DFT results

According to PBEsol, VP (#187) has a phonon-limited resistivity at 300 K of 23.5 μΩ cm. According to PBEsol, PdRuV6 (#200) has a phonon-limited resistivity at 300 K of 31.9 μΩ cm. At the PBEsol level, WNb2HfP4 (#25) (remark: doubtful) shows a phonon-limited resistivity at 300 K of 56.7 μΩ cm. According to r²SCAN, NbHfC2 (#166) has a phonon-limited resistivity at 300 K of 21.8 μΩ cm.